Compound	System	Functional	Remark	Result
amorphous SiO2 with 4.1 OH/nm²	reaction O-H* + InCp → O-In* + CpH (InCp = (cyclopentadienyl)indium), lateral cell area: 1.45 nm²	HSE06-D3(BJ)//r2SCAN+rVV10	r2SCAN+rVV10 missed its lab check on barriers; one patch of a glass that a learned potential made; the adsorbed and transition states count from slightly different forms of the surface; the slab has a lower form	activation barrier relative to the adsorbed state 0.89 eV
F-Si(110) surface with each top Si atom singly terminated	etch step (*Si)(*SiF)SiF2 + HF(g) → (*Si)SiF3 + *SiHF (HF breaking the Si-Si chain bond; once the site has reacted with 1 F2), periodic slab with a lateral area of 1.25 nm²	r2SCAN+rVV10	this method missed its lab check on barriers	E_a (from the adsorbed state) 1.51 eV; transition-state energy relative to the separated reactants 1.19 eV; energy barrier for the reverse reaction 2.33 eV; overall energy barrier (largest rise from any state to a later one) 1.51 eV